DFT results

According to r2SCAN+rVV10, CaCs₆S₄ [#186] has a number of electrons in occupied 5p states per Cs atom of 6.0, a Cs 5p-band center vs. VBM (occupied states) of -8.33 eV, a number of electrons in occupied 3p states per S atom of 5.4 and a S 3p-band center vs. VBM (occupied states) of -0.60 eV.